Calculations on Cr2OF5 (#5) with r2SCAN+U yield a ΔE_f of -2.74 eV per atom.
With r2SCAN+D4, we obtain for CH2PN (#8) a ΔE_f of 0.25 eV per atom.
With r2SCAN+U, we obtain for titanium(II) fluoride (TiF2) (#225) a ΔE_f of -3.37 eV per atom.
With DFT (r2SCAN), we obtain for Y2Co3 (Cmce) a ΔE_f of -0.11 eV per atom.
With DFT (PBE), we obtain for Pd3Y3La4 (#186) a ΔE_f of -0.52 eV per atom.
With DFT (PBE), we obtain for CuPO3 (#119) a ΔE_f of -1.55 eV per atom.
Calculations on Li2Pt3S4 (Immm) with r2SCAN+rVV10 yield a ΔE_f of -0.68 eV per atom.
With DFT (r2SCAN), we obtain for Ba3FeC3N3 (#176) a ΔE_f of -0.65 eV per atom.